PET-MAD-S 1.6 (machine-learned potential) gives trigonal NaCaLaBr6 (P3, no. 143) an elastic stiffness constant C44 of 22.27 GPa, a νH of 0.310, a longitudinal sound velocity vl (polycrystalline) of 3.572 km/s, a polycrystalline shear wave velocity of 1.872 km/s and an elastic Debye temperature θD of 204.9 K. PET-OMat-S (machine-learned potential) gives tetragonal TiIr5P (P4/mmm, no. 123) an elastic stiffness constant C44 of 121.5 GPa, a νH of 0.294, a longitudinal sound velocity vl (polycrystalline) of 5.085 km/s, a polycrystalline shear wave velocity of 2.747 km/s and an elastic Debye temperature θD of 373.1 K. PET-MAD-S 1.6 (machine-learned potential) predicts that tetragonal LiGaS2 (I-42d, no. 122) has an elastic stiffness constant C44 of 35.40 GPa, a νH of 0.283, a longitudinal sound velocity vl (polycrystalline) of 5.162 km/s, a polycrystalline shear wave velocity of 2.839 km/s and an elastic Debye temperature θD of 347.0 K. HSE06 gives cubic ScPdAgZn (F-43m, no. 216) an elastic stiffness constant C44 of 46.59 GPa, a νH of 0.376, a longitudinal sound velocity vl (polycrystalline) of 4.261 km/s, a polycrystalline shear wave velocity of 1.900 km/s and an elastic Debye temperature θD of 248.8 K. MACE-MPA-0 (machine-learned potential) gives tetragonal FeCoSi2 (P4/mmm, no. 123) an elastic stiffness constant C44 of 152.4 GPa, a νH of 0.322, a longitudinal sound velocity vl (polycrystalline) of 8.588 km/s, a polycrystalline shear wave velocity of 4.399 km/s and an elastic Debye temperature θD of 675.7 K. PET-OMAD-S (machine-learned potential) gives rhombohedral BaNiBr6 (R-3m, no. 166) an elastic stiffness constant C44 of 15.29 GPa, a νH of 0.311, a longitudinal sound velocity vl (polycrystalline) of 2.807 km/s, a polycrystalline shear wave velocity of 1.471 km/s and an elastic Debye temperature θD of 162.6 K. SevenNet-l3i5 (machine-learned potential) predicts that PdInSb (P3m1) (remark: doubtful: it relaxed to a cell whose proportions differ from the given one's by over 8%) has an elastic stiffness constant C44 of 16.84 GPa, a νH of 0.464, a longitudinal sound velocity vl (polycrystalline) of 3.245 km/s, a polycrystalline shear wave velocity of 0.845 km/s and an elastic Debye temperature θD of 100.2 K. PET-OMat-S (machine-learned potential) predicts that Na3AuTe2 (R-3c) has an elastic stiffness constant C44 of 6.07 GPa, a νH of 0.306, a longitudinal sound velocity vl (polycrystalline) of 2.577 km/s, a polycrystalline shear wave velocity of 1.363 km/s and an elastic Debye temperature θD of 142.7 K. SevenNet-0 (machine-learned potential) gives LuRhH6 (R-3m) an elastic stiffness constant C44 of 17.68 GPa, a νH of 0.373, a longitudinal sound velocity vl (polycrystalline) of 4.223 km/s, a polycrystalline shear wave velocity of 1.901 km/s and an elastic Debye temperature θD of 311.8 K. PET-MAD-S 1.6+D3(BJ) (machine-learned potential) predicts that rhombohedral CdSiCl6 (R-3, no. 148) has an elastic stiffness constant C44 of 21.70 GPa, a νH of 0.272, a longitudinal sound velocity vl (polycrystalline) of 4.456 km/s, a polycrystalline shear wave velocity of 2.493 km/s and an elastic Debye temperature θD of 296.6 K. SevenNet-0 (machine-learned potential) gives tetragonal NiAg4Cu2 (I4/mmm, no. 139) an elastic stiffness constant C44 of 45.06 GPa, a νH of 0.388, a longitudinal sound velocity vl (polycrystalline) of 3.772 km/s, a polycrystalline shear wave velocity of 1.613 km/s and an elastic Debye temperature θD of 213.0 K. PET-OMat-S (machine-learned potential) predicts that tetragonal Ga2AlAsSb2 (I-4m2, no. 119) has an elastic stiffness constant C44 of 11.92 GPa, a νH of 0.378, a longitudinal sound velocity vl (polycrystalline) of 3.564 km/s, a polycrystalline shear wave velocity of 1.576 km/s and an elastic Debye temperature θD of 188.1 K.